First-principles data

TiTaCSn [P3m1]; DFT (PBEsol); computed E$_g$: 0.00 eV
LiBaP [No. 187]; DFT (PBE); cell volume per atom: 25.4 Å³ per atom
NaFe$_2$O$_3$ [No. 164], uniaxial strain ∥ [1$\bar{1}$00]: +1.5%, transverse dimensions constant; DFT (PBE) (remark: not the ground state; doubtful); average DOS within approximately ±0.2 eV of the Fermi level: 0.353 states/eV per atom; spin polarization near the Fermi level: -98.18 %
ZrSi$_2$O$_6$ [No. 21]; PET-OMat-S (machine-learned potential); cell volume per atom: 17.4 Å³ per atom
ordered NbAs$_{0.5}$P$_{0.5}$ [No. 44], under biaxial strain of +1% in the (001) plane; DFT (PBE); energy relative to the unstrained structure: 3.295 meV/atom; average in-plane stress (σ$_{xx}$ + σ$_{yy}$)/2 (tensile > 0): 3.263 GPa
ordered ZnSe$_{0.5}$Te$_{0.5}$ [No. 156], under biaxial strain of +1% in the (0001) plane; PET-OMat-S+D3(BJ) (machine-learned potential); softest optical mode frequency at q = 0 (negative if unstable): 39.00 1/cm
ordered Hf$_{0.5}$Zr$_{0.5}$N [No. 12]; SevenNet-l3i5 (machine-learned potential); cell volume per atom: 12.0 Å³ per atom
zinc-blende Si$_{0.5}$Ge$_{0.5}$ [No. 216]; HSE06 hybrid DFT; computed min. direct gap: 2.518 eV
κ-Fe$_3$AlC; DFT (PBEsol); lattice parameter a: 3.713 angstrom; mass per unit volume: 6.702 g cm⁻³; average nearest-neighbour interatomic distance: 2.010 angstrom; minimum first-shell distance around Fe: 1.856 angstrom; longest Fe–X distance (X = first-shell neighbor): 1.856 angstrom; vs measured: a = 3.758 Å (CaTiO3 type)
K$_4$CdP$_2$ [No. 166], -0.8% strain applied along the [11$\bar{2}$0] axis; r2SCAN meta-GGA; cell volume per atom: 35.9 Å³ per atom
Ba$_2$Zr$_2$Ti$_3$O$_{12}$ [No. 148], +3% strain applied along the [11$\bar{2}$0] axis; rigid-ion Morse (force field); energy relative to the unstrained structure: 3.742 meV/atom; uniaxial stress σ (positive in tension): 1.750 GPa
MgCd4Te5 [Imm2]; DFT-LDA; CBM effective mass: 0.06 m0
Ga2AlAs3 [Imm2], +0.8% biaxial strain in the (001) plane; DFT (PBEsol); softest optical mode frequency at q = 0 (negative if unstable): 74.97 1/cm
RuCu$_2$Al$_6$ [No. 164]; PET-OMat-S (machine-learned potential); K$_0$: 100 GPa
ZrGeSi$_2$O$_8$ [No. 5], under biaxial strain of -1.5% in the (100) plane; DFT (PBEsol); CBM effective mass: 0.67 m0
ordered MgS$_{0.25}$Se$_{0.5}$Te$_{0.25}$ [No. 38]; DFT-LDA; mass per unit volume: 3.297 g cm⁻³; average nearest-neighbour interatomic distance: 2.516 angstrom; lattice parameter a: 4.193 angstrom; cell length b: 8.406 angstrom; c lattice constant: 11.86 angstrom; average distance from the Mg site to its 4 nearest neighbors: 2.574 angstrom